Compound; Space group; Case; Theory; Remark; Surface energy per unit area [J/m²]
Ag₂₃CuS₈Br₈ (100); Cm; -; r2SCAN; -; 0.22
Mn₃H₁₃P₇O₁₇ (102̄); P1; -; r2SCAN+U+rVV10; perhaps lowered by a distortion; 0.17
TiMnCo (013); Imma; -; r2SCAN; -; 2.35
Zn₂Ge₂Te₅ (101̄3); P3̄m1; -; r2SCAN+rVV10; -; 0.32
In₂(CN₂)₃ (011̄2); R3̄c; -; r2SCAN+rVV10; -; 0.60
Ta₃WNi₂N (211); I4₁/amd; ISPIN = 1; r2SCAN; -; 3.12
Y₂C₂Te (112); Pnma; -; r2SCAN+rVV10; -; 1.20
Y4AgGe2Si3; R-3m; (20-25) surface; r2SCAN; -; 0.99